First-principles data

| Crystal | System | Functional | Remark | Result |
|---|---|---|---|---|
| a free-standing (111) film of 5 cation layers cut from polar orthorhombic (Pca21) HfO2 | polar axis c, in-plane lattice relaxed, with areas as cut, with 1 × (OH⁻ added on the positive face and H⁺ added on the negative face) per 45 Å² cell | one-shot HSE06 on r2SCAN+rVV10 orbitals and geometries | this method missed its lab check; sensitive to the arrangement of H; the k-mesh can miss a band edge | ionisation energy from the bulk band edge (polarisation's positive face) 7.38 eV; ionization energy (IE) from the bulk VBM at the face with negative polarization charge 7.34 eV |
| a free-standing (010) film of 8 cation layers cut from antipolar orthorhombic (Pbca) Hf0.5Zr0.5O2 | indexed on a 10.0 × 5.2 × 5.1 Å cell, Hf and Zr in alternate planes, bare | one-shot HSE06 on r2SCAN+rVV10 orbitals and geometries | this method missed its lab check; the k-mesh can miss a band edge | IP (bulk VBM, higher-vacuum-level side) 9.91 eV; IE from the bulk valence band edge (lower-E_vac face) 8.93 eV |
| slab model of the cubic ZrO2 (111) surface (Fm-3m, free-standing, 8 cation layers) | bare, held to its symmetry | r2SCAN+rVV10 | not checked against measurements; keeps its phase only while its symmetry is held; the k-mesh can miss a band edge | mean IE of the two faces 7.20 eV; EA (average of both surfaces) 3.23 eV; calculated electronic band gap (counting any surface states) 3.97 eV |